First-principles data

GeI₃ in R-3 (+3% (10-10) biaxial strain) was studied in HSE06+D3, where its theoretical lowest direct band-gap energy E_dir equals 3.025 eV, its E_strained − E_unstrained equals 1.637 meV per atom and its direction-averaged in-plane stress σ_ip (positive for tension) equals 0.190 GPa. WMo₂S₂Se₄ in Cm was studied in PET-OMAD-S (machine-learned potential) (remark: doubtful: it includes the strain energy of another functional's geometry), where its heat of formation equals -0.77 eV/atom.